First-principles data

cubic Co13Ni16 in #217 by r2SCAN => mass per unit volume 9.04 g/cm³, formation energy with respect to competing phases 83 meV atom⁻¹, crystal binding energy relative to isolated atoms 4.63 eV/atom, DOS at E_F 0.83 per eV per atom
wurtzite-derived Mg2PN3 by r2SCAN => magnetic moment 0.0 μB per atom
rock-salt ZnO by derived from a search for surface states (r2SCAN) => bulk bandgap retention at the surface with a semilocal functional 91 %
tetragonal K3MoO5 in #129 by HSE06 => computed smallest direct gap 3.55 eV, mass per unit volume 2.61 g/cm³, formation energy with respect to competing phases 64 meV atom⁻¹
KCuZrSe3 in Cmcm, (010) surface, against: TiO2 by HSE06, as a correction to r2SCAN+rVV10 => ionization energy (HSE06) 2.45 eV, E_vac − E_C (HSE06) 1.46 eV
monoclinic Ag2HgSiSeS3 in #8 by the study of doping limits (r2SCAN, against HSE06's band edges) => n-type dopability limit below the conduction-band minimum (CBM) 0.42 eV, p-type pinning level E_pin − E_VBM 0.21 eV, larger of the n-type and p-type doping limits 0.42 eV
tetragonal FeCr2O4 in #141, (110)-oriented surface by r2SCAN (remark: may be polar) => specific surface energy 1.4 J/m2
La2BiN in R-3m by r2SCAN+rVV10 => atomic volume 25 Å3/atom
Ni2As2O7 in P-3 by r2SCAN+rVV10 => computed band-gap energy 1.4 eV
triclinic Ba9Nb10O30 in #2 by r2SCAN => atomic volume 14 Å3/atom
tetragonal CaY2ZnAl2Hf2O12 in #122 by HSEsol => atomic volume 12 Å3/atom
KTh2Ga2Ge2N2 in R-3m, (0001) surface by r2SCAN+rVV10 => specific surface energy 0.2 J/m2